First-principles data

- junction between LaAl0.25Sc0.75O3 and Ba0.5Sr0.5TiO3, coherently strained to (001)-oriented Ba0.5Sr0.5TiO3: a dielectric-dependent hybrid+SOC (remark: this method failed a lab check: barrier for electrons) conduction band offset (second layer relative to the first layer) -2.718 eV
- InP/In0.5625Al0.0625Ga0.375As on InP(110): HSE06+SOC conduction band offset (second layer relative to the first layer) -0.257 eV, valence band offset (first layer relative to the second layer) -0.429 eV, computed band gap of the first layer 1.384 eV, computed band gap of the second layer 0.698 eV